First-principles data

Task: estimate the LDA on r2SCAN geometries result for the (1,2) SF on the (0001) plane of SiC (P6_3mc) (4H polytype, stacking in Zhdanov notation, counted towards the silicon face).
Answer: electron potential-energy step across the fault, towards the cation face 0.060 eV

Task: estimate the HSE06 on r2SCAN geometries result for the (111) extrinsic stacking fault in AlN (F-43m).
Answer: electron potential-energy step across the fault, towards the cation face 0.496 eV